Simulation summary

Measurements on RbBr (Fm-3m) find an electronic permittivity of 2.33. According to RPBE, rock-salt RbBr (Fm-3m) has an electronic permittivity of 2.30. In experiments on NaCl (Fm-3m), the electronic permittivity is 2.25 (cubic). According to HSE06+D3, rock-salt NaCl (Fm3̄m) has an electronic permittivity of 2.44.